Within HISS, Nb₅Fe (space group P4/mmm) (+0.8% isotropic strain within the (001) plane) is found to have a theoretical band-gap energy of 0.0 eV. Within WC, Rb₂HCl (space group P4/mmm) is found to have a theoretical band-gap energy of 3.2 eV. LiN₃ (lithium azide) (space group R3̄m) was studied in DD-PBE0, where its theoretical band-gap energy equals 6.8 eV. Within mBEEF, pyrite-type iridium dioxide is found to have a theoretical band-gap energy of 0.0 eV. Experiment gives IrO2 (rutile, P42/mnm) a band gap of 0 eV (metallic, no gap). Within AM05, Al₂AsSb (space group P3m1) is found to have a theoretical band-gap energy of 0.3 eV. Ag₂Al₂SeS₃ (space group C2) was studied in PBEsol, where its theoretical band-gap energy equals 1.6 eV. Within rev-vdW-DF2, ZnInGaTe₄ (space group I4̄) is found to have a theoretical band-gap energy of 0.9 eV. Within HSE06, CoCrO3 (space group R-3) is found to have a theoretical band-gap energy of 3.6 eV. Pb2CdSe2Te (space group Cm) was studied in HSE06, where its theoretical band-gap energy equals 0.8 eV. Within HSE06, Sr₄La₂AlInO₂ (space group I4/mmm) is found to have a theoretical band-gap energy of 0.0 eV. Within PBEsol, BeHg₃S₄ (space group I4̄2m) is found to have a theoretical band-gap energy of 0.4 eV. Within r²SCAN, LaCuGa (space group C2/m) is found to have a theoretical band-gap energy of 0.0 eV.